First-principles data

Q: What does r2SCAN on HSE06 geometries give for the complex formed by a substitutional Zn atom and F at an interstitial site (Zn$_{\mathrm{Si}}$–F$_{\mathrm{i}}$) in Si (charge +1, spin 1, about Cs symmetry, nucleus: Si with 4 Si at 2.34 to 2.36 Å, 3.68 Å from the atom with the most spin) (remark: the ground state is unsure; not fully relaxed; sensitive to the k-mesh)?
A: The net spin on the atom (in its Voronoi cell) is 0.039 electrons.

Q: What does PBEsol on HSE06 geometries give for a substitutional P impurity at the Si site (P$_{\mathrm{Si}}$) in β-Si$_{3}$N$_{4}$ (P6$_{3}$/m) (charge -2, spin 1/2, about C1 symmetry, nucleus: Si with 4 N at 1.72 to 1.74 Å, 5.18 Å from the atom with the most spin) (remark: this charge is never the stable one)?
A: The net spin on the atom (in its Voronoi cell) is 0.002 electrons.

Task: estimate the PBEsol on HSE06 geometries result for the complex formed by a substitutional O impurity at the C site and H at an interstitial site (O$_{\mathrm{C}}$–H$_{\mathrm{i}}$) in 4H-SiC (4H polytype, charge 0, spin 1/2, on the quasi-cubic site of C, about C1 symmetry, nucleus: Si with 4 C at 1.88 to 1.89 Å, 2.96 Å from the atom with the most spin) (remark: this charge is never the stable one).
Answer: net spin on the atom (in its Voronoi cell) 0.032 electrons

Q: What does r2SCAN on HSE06 geometries give for a substitutional Ti impurity at the Si site (Ti$_{\mathrm{Si}}$) in Si$_{2}$N$_{2}$O (Cmc2$_{1}$) (charge -1, spin 1/2, about C1 symmetry, nucleus: Si with 1 O at 1.64 Å and 3 N at 1.67 to 1.75 Å, 2.99 Å from the atom with the most spin)?
A: The net spin on the atom (in its Voronoi cell) is 0.007 electrons.

Q: What does DD-PBE0 on HSE06 geometries give for a substitutional Cu impurity at the Si site (Cu$_{\mathrm{Si}}$) in quartz (SiO$_{2}$) (P3$_{2}$21) (charge 0, spin 3/2, about C2 symmetry, nucleus: Cu with 4 O at 1.78 to 1.79 Å, part of the defect and with the most spin)?
A: The net spin on the atom (in its Voronoi cell) is 1.209 electrons.

Task: estimate the PBEsol on HSE06 geometries result for a substitutional Cu impurity at the Hf site (Cu$_{\mathrm{Hf}}$) in monoclinic HfO$_{2}$ (P2$_{1}$/c) (charge -2, spin 1/2, about C1 symmetry, nucleus: Cu with 4 O at 1.91 to 2.11 Å, part of the defect and with the most spin).
Answer: net spin on the atom (in its Voronoi cell) 0.598 electrons